Bi2SrO6 in P-31m
functional: PBEsol
remark: without LO-TO splitting
top zone-centre optical mode: 560 cm^-1

Al2CuNiPt2Ti2 in P-4m2
functional: MACE-MPA-0 (machine-learned potential)
remark: without LO-TO splitting
top zone-centre optical mode: 297 cm^-1

V2PtSi2 in Immm
functional: HISS
remark: without LO-TO splitting
top zone-centre optical mode: 546 cm^-1

In3TlH4Te4 in P1
functional: MACE-MPA-0+D3(BJ) (machine-learned potential)
remark: doubtful: it relaxed to a cell whose proportions differ from the given one's by over 8%; without LO-TO splitting
top zone-centre optical mode: 4123 cm^-1